Simulation summary

| Compound | Symmetry | Case | Theory | Remark | Result |
|---|---|---|---|---|---|
| a free-standing (011) film of 8 cation layers cut from non-polar orthorhombic (Pbcn) HfO2 | - | indexed on a 4.9 × 5.7 × 5.2 Å cell, with 2 H2O taken up on each face per 38 Å² cell | r²SCAN+rVV10 | not checked against measurements; sensitive to the arrangement of H | distance between cation planes 7 and 8, counting from the side with the higher vacuum potential 1.863 Å |
| gas-phase dissociative electron attachment e⁻ + RhCp(vtms)(CO) → Rh(vtms)(CO)⁻ + Cp | - | vtms: vinyltrimethylsilane | PBE0-D3(BJ)//ωB97X-D3(BJ) | not checked against measurements | thermochemical threshold at 0 K 1.69 eV |
| Ge-O acid-hydrolysis TS2 of the SiGe cluster model GeH(SiH3)2-OH with H3O⁺ in water | - | 3 further explicit waters, etchant at 1 mol/L, associative path; at this point: Ge-O breaks and H transfer | B3LYP-D4/C-PCM | - | d(Ge–O) for the bond to the leaving group 2.677 Å; abs(ν_imag) 555 cm^-1 |
| NbN | P-6m2 | bound Cl–vacancy pair, with the vacancy on the N site,, Cl with 6 Nb and 8 N neighbors | r²SCAN | rough, from a coarse k-mesh | Ω_rel 9.8 Å³ |